[HSE06] interstitial O atom in the vicinity of the a-La2O3/a-SiO2 interface, site 2.7 Å deep on the a-La2O3 side of interface 1, coordination 2 La + 1 O for q = 0, 3 La + 1 Si for q = -2 (remark: one site in one model; shallow levels aren't counted; includes a wider rearrangement of the stack; the defect moves or rebonds away from this site): stable charge with the Fermi level at the VBM of amorphous La2O3 = 0.00 e, stable charge with the Fermi level at the CBM of amorphous La2O3 = -2 e